{"compound": "trigonal W₄As₃S₈", "space_group": "P3̄", "method": "vdW-DF-cx", "ρ_calc [g/cm3]": 6.73, "energy above the lowest-energy combination of other phases [meV per atom]": 24}
{"compound": "InSeCl", "space_group": "P21/c", "method": "r²SCAN+rVV10", "ρ_calc [g/cm3]": 4.79, "energy above the lowest-energy combination of other phases [meV per atom]": -21, "atomization energy per atom [eV/atom]": 3.26, "experimental value": "InSeCl (CdCl2 type, R-3m): density = 4.52 g/cm³ (experimental density, not X-ray)"}
{"compound": "rhombohedral Y₂(CN₂)₃ (yttrium cyanamide)", "space_group": "R3̄c", "method": "r²SCAN", "calculated minimum direct band gap [eV]": 4.50}
{"compound": "orthorhombic Ta₄BeSi₃As₄", "space_group": "Amm2", "system": "(001) slab", "method": "r²SCAN", "r2SCAN-calculated fluorine adsorption energy ΔE_F [eV]": -0.03}
{"compound": "alpha-copper(II) metavanadate", "system": "(010) slab", "method": "r²SCAN+U+rVV10", "surface energy γ [J m-2]": 0.84}
{"compound": "Sr4Cu2ScInO6Se2", "space_group": "P21/m", "system": "(001) surface", "method": "r²SCAN", "surface energy γ [J m-2]": 0.75}
{"compound": "Zn11Fe6Sn6O32", "space_group": "R32", "system": "ion: Li, by: interstitial, directions: 1", "method": "a learned potential (on structures that it relaxed and DFT didn't)", "lithium interstitial migration energy along the most favorable pathway (machine-learning potential) [eV]": 2.38}
{"compound": "orthorhombic OsBeSi", "space_group": "Fdd2", "system": "hydrogen interstitial defect (Hᵢ)", "method": "r²SCAN", "E_bind (single H interstitial) [eV]": -1.83, "change in cell volume induced by one extra hydrogen atom [Å^3]": 3.6, "change in total cell magnetisation on addition of one hydrogen atom [Bohr magnetons]": 0.00}